[r2SCAN+U] K2NpPuBr8 (P-1): field gradient Vzz (K) = 1.29 ×10²¹ V/m², field gradient's asymmetry (K) = 0.74, quadrupole coupling size (K) = 1.87 MHz, highest NQR line (K) = 1.02 MHz
[DFT (r2SCAN)] Ca2Rh3As2 (C2/m, monoclinic): field gradient Vzz (Ca) = 1.99 ×10²¹ V/m², field gradient's asymmetry (Ca) = 0.39, quadrupole coupling size (Ca) = 1.96 MHz, highest NQR line (Ca) = 0.414 MHz, field gradient Vzz (As) = -2.58 ×10²¹ V/m², field gradient's asymmetry (As) = 0.27
[DFT (r2SCAN)] BaPd2Sn (Pmmn, orthorhombic): field gradient Vzz (Ba) = -12.5 ×10²¹ V/m², field gradient's asymmetry (Ba) = 0.03, quadrupole coupling size (Ba) = 71.3 MHz, highest NQR line (Ba) = 35.7 MHz, field gradient Vzz (Pd) = 11.2 ×10²¹ V/m², field gradient's asymmetry (Pd) = 0.02
[DFT (r2SCAN)] Hf3Zr3AlSb2 (P-62m): field gradient Vzz (Hf) = -18.7 ×10²¹ V/m², field gradient's asymmetry (Hf) = 0.56, quadrupole coupling size (Hf) = 1526 MHz, highest NQR line (Hf) = 316 MHz, field gradient Vzz (Zr) = -1.91 ×10²¹ V/m², field gradient's asymmetry (Zr) = 0.12
[r2SCAN+rVV10] Bi2Cu2ScO4Te2 (I4/mmm): field gradient Vzz (O) = 4.75 ×10²¹ V/m², field gradient's asymmetry (O) = 0.82, quadrupole coupling size (O) = 2.94 MHz, highest NQR line (O) = 0.800 MHz, field gradient Vzz (Te) = -0.76 ×10²¹ V/m², field gradient's asymmetry (Te) = 0.00
[DFT (r2SCAN)] Zr10Bi3Sb3 (P-62m): field gradient Vzz (Bi) = -25.2 ×10²¹ V/m², field gradient's asymmetry (Bi) = 0.26, quadrupole coupling size (Bi) = 258 MHz, highest NQR line (Bi) = 42.7 MHz, field gradient Vzz (Sb) = 10.1 ×10²¹ V/m², field gradient's asymmetry (Sb) = 0.66
[DFT (r2SCAN)] Sr2AuZn3Sn4 (P-4m2, tetragonal): field gradient Vzz (Sr) = 1.14 ×10²¹ V/m², field gradient's asymmetry (Sr) = 0.78, quadrupole coupling size (Sr) = 8.38 MHz, highest NQR line (Sr) = 1.32 MHz
[r2SCAN+rVV10] ZrTe2 (R-3m, rhombohedral): field gradient Vzz (Zr) = -4.32 ×10²¹ V/m², field gradient's asymmetry (Zr) = 0.00, quadrupole coupling size (Zr) = 18.4 MHz, highest NQR line (Zr) = 5.51 MHz, field gradient Vzz (Te) = -4.21 ×10²¹ V/m², field gradient's asymmetry (Te) = 0.00
[r2SCAN+U] MgNiO2 (I4_1/amd, tetragonal): field gradient Vzz (Mg) = 0.069 ×10²¹ V/m², field gradient's asymmetry (Mg) = 0.00, quadrupole coupling size (Mg) = 0.333 MHz, highest NQR line (Mg) = 0.100 MHz, field gradient Vzz (Ni) = -0.21 ×10²¹ V/m², field gradient's asymmetry (Ni) = 0.03
[DFT (r2SCAN)] MgFe2NiC (P4/mmm, tetragonal): field gradient Vzz (Ni) = 1.00 ×10²¹ V/m², field gradient's asymmetry (Ni) = 0.44, quadrupole coupling size (Ni) = 3.91 MHz, highest NQR line (Ni) = 2.02 MHz, field gradient Vzz (C) = -0.41 ×10²¹ V/m², field gradient's asymmetry (C) = 0.82
[DFT (r2SCAN)] NaBeB3O6 (Pna2_1, orthorhombic): field gradient Vzz (Na) = -1.06 ×10²¹ V/m², field gradient's asymmetry (Na) = 0.64, quadrupole coupling size (Na) = 2.65 MHz, highest NQR line (Na) = 1.41 MHz, field gradient Vzz (Be) = -0.23 ×10²¹ V/m², field gradient's asymmetry (Be) = 0.91
[r2SCAN+U] Co3O5F (P2/m, monoclinic): field gradient Vzz (F) = -13.9 ×10²¹ V/m², field gradient's asymmetry (F) = 0.48
[r2SCAN+rVV10] TlAgPdBr5 (C2/c, monoclinic): field gradient Vzz (Tl) = 12.4 ×10²¹ V/m², field gradient's asymmetry (Tl) = 0.05, field gradient Vzz (Ag) = -7.09 ×10²¹ V/m², field gradient's asymmetry (Ag) = 0.12
[DFT (r2SCAN)] TiNiZn3 (Pm-3m, cubic): field gradient Vzz (Ti) = 3.15 ×10²¹ V/m², field gradient's asymmetry (Ti) = 0.00, quadrupole coupling size (Ti) = 18.8 MHz, highest NQR line (Ti) = 4.04 MHz, field gradient Vzz (Ni) = 1.36 ×10²¹ V/m², field gradient's asymmetry (Ni) = 0.00
[DFT (r2SCAN)] Zr3TiIn2 (Cmmm, orthorhombic): field gradient Vzz (Ti) = 2.23 ×10²¹ V/m², field gradient's asymmetry (Ti) = 0.37, quadrupole coupling size (Ti) = 13.3 MHz, highest NQR line (Ti) = 2.81 MHz
[DFT (r2SCAN)] Ca2Pt3CuSi4 (P-4m2): field gradient Vzz (Ca) = 1.27 ×10²¹ V/m², field gradient's asymmetry (Ca) = 0.35, quadrupole coupling size (Ca) = 1.25 MHz, highest NQR line (Ca) = 0.264 MHz, field gradient Vzz (Cu) = 1.22 ×10²¹ V/m², field gradient's asymmetry (Cu) = 0.00